{"compound": "CoH(PF3)4_ads on cobalt (0001)", "method": "rev-vdW-DF2", "r_max(Co–P), adsorbate-internal bonds [angstrom]": 2.08, "r_max(F–P), adsorbate-internal bonds [angstrom]": 1.58, "d(Co–H) in the adsorbate [angstrom]": 1.51}